DFT results

Within HSE, O interstitial in the interfacial region of Al₂O₃ on Ga-terminated (001) GaAs (8.1 Å into the GaAs from interface 2, the lower cation-terminated (001) face of GaAs against Al2O3, bonded to 1 As + 1 Ga at charge 0, bonded to 4 Ga at charge -2) (remark: one site in one model; one charge is only metastable; this method missed its lab check) is found to have a transition level above valence band of GaAs (0/-1) of 2.22 eV, a transition level below conduction band of GaAs (0/-1) of -0.97 eV, a transition level above valence band of amorphous Al2O3 (0/-1) of 5.02 eV and a transition level below conduction band of amorphous Al2O3 (0/-1) of 0.42 eV.